DFT results

oxygen-deficient ZrO₂ in the antipolar Pbca phase, with 3.12% of oxygen sites empty and no charge compensation, coherent with the polar phase's (111) plane at -2% biaxial strain, in its own energetically preferred orientation, Zr₃₂O₆₂ simulation cell by PBEsol (remark: not checked against measurements) → energy above the polar Pca2_1 film -21.4 meV per formula unit